Calculated properties

* KHgAs (P63mc), on the lattice of KSnAs: TPSS (remark: doubtful) average DOS within approximately ±0.2 eV of the Fermi level 0.450 states/eV per atom
* Li2AgAu (#225): r²SCAN average DOS within approximately ±0.2 eV of the Fermi level 0.248 states/eV per atom, mean Fermi velocity ⟨vF⟩ 10.19 10⁵ m/s
* Ce2RuAlO6 (#123): GGA-PBEsol (remark: doubtful) average DOS within approximately ±0.2 eV of the Fermi level 1.492 states/eV per atom
* HgTe (#119): GGA-PBE average DOS within approximately ±0.2 eV of the Fermi level 0.392 states/eV per atom, mean Fermi velocity ⟨vF⟩ 11.05 10⁵ m/s
* WReS4 (#187), 1.5 GPa: r2SCAN+rVV10 average DOS within approximately ±0.2 eV of the Fermi level 0.398 states/eV per atom, spin polarization around the Fermi energy 51.62 %, largest atomic spin magnetic moment 0.700 μ_B
* Fe2Co4InSi (#166): WC average DOS within approximately ±0.2 eV of the Fermi level 0.552 states/eV per atom, spin polarization around the Fermi energy -29.11 %, largest atomic spin magnetic moment 2.788 μ_B
* TaVCN (#160), in the TaNbCN lattice: GGA-PBEsol average DOS within approximately ±0.2 eV of the Fermi level 0.496 states/eV per atom, mean Fermi velocity ⟨vF⟩ 4.120 10⁵ m/s
* Ta3NbC4 (C2/m), +3% biaxial strain in the (001) plane: WC average DOS within approximately ±0.2 eV of the Fermi level 0.356 states/eV per atom
* SnGe3 (P-4m2): r²SCAN average DOS within approximately ±0.2 eV of the Fermi level 0.026 states/eV per atom
* Sr2TaSnO6 (P4/mmm): GGA-PBEsol average DOS within approximately ±0.2 eV of the Fermi level 0.111 states/eV per atom
* Lu2AuAlSe5 (#156): RPBE average DOS within approximately ±0.2 eV of the Fermi level 0.153 states/eV per atom
* BiNbTe4 (P-6m2): GGA-PBE average DOS within approximately ±0.2 eV of the Fermi level 0.847 states/eV per atom
* B4N2AsP (#1), uniaxial [001] strain of +2%: GGA-PBEsol average DOS within approximately ±0.2 eV of the Fermi level 0.155 states/eV per atom, strain energy Es 2.623 meV/atom, applied uniaxial stress (σ > 0 for tension) 4.079 GPa
* BiNb2AsS4 (#164): SCAN average DOS within approximately ±0.2 eV of the Fermi level 0.262 states/eV per atom
* CdNiO2 (#166): GGA-PBE (remark: doubtful) average DOS within approximately ±0.2 eV of the Fermi level 0.039 states/eV per atom, spin polarization around the Fermi energy 70.78 %
* WC-type HfN: LDA average DOS within approximately ±0.2 eV of the Fermi level 0.744 states/eV per atom, mean Fermi velocity ⟨vF⟩ 3.500 10⁵ m/s
* Mo6PtAl (#200), uniaxial [110] strain of -1.5%: GGA-PBEsol average DOS within approximately ±0.2 eV of the Fermi level 0.517 states/eV per atom, strain energy Es 3.350 meV/atom, applied uniaxial stress (σ > 0 for tension) -4.693 GPa
* Na4PNF2 (#156), 9 GPa: LAK average DOS within approximately ±0.2 eV of the Fermi level 0.143 states/eV per atom
* AsMn2SbO6 (#160): LDA average DOS within approximately ±0.2 eV of the Fermi level 0.150 states/eV per atom, spin polarization around the Fermi energy 100 %, largest atomic spin magnetic moment 3.944 μ_B
* NiCu5 (#12): LDA average DOS within approximately ±0.2 eV of the Fermi level 0.401 states/eV per atom
* NaFeH4 (#65): r2SCAN+rVV10 average DOS within approximately ±0.2 eV of the Fermi level 0.418 states/eV per atom, spin polarization around the Fermi energy -87.19 %, largest atomic spin magnetic moment 2.073 μ_B
* LaAgSb2 (#129): GGA-PBEsol average DOS within approximately ±0.2 eV of the Fermi level 0.266 states/eV per atom
* LaAu3GeAl (P2/m): RPBE average DOS within approximately ±0.2 eV of the Fermi level 0.405 states/eV per atom
* PbSi4Ge5 (R3m): GGA-PBE average DOS within approximately ±0.2 eV of the Fermi level 0.128 states/eV per atom